formula  case  functional  remark  maximum O–Ta–O valence angle [degrees]
gaseous Ta(NtBu)(OH)3⁻  doublet, anion of: (tert-butylimido)trihydroxotantalum  ωB97X-D3(BJ)  the ion is at best metastable  128